DFT results

Formula	Space group	Case	Functional	Remark	E_surf [J/m²]
CsRb3CaP	P4/nmm	(001) surface	r2SCAN meta-GGA	-	0.06
HfNb₂Sn	P4₂/mmc	(001) slab	DFT (PBEsol)	-	1.88
TlScSe₂	R-3m	(0001) slab	r2SCAN+rVV10	-	0.34
LaBi₂Te₄I	P3m1	(10-12) slab	r2SCAN+rVV10	may be polar	0.45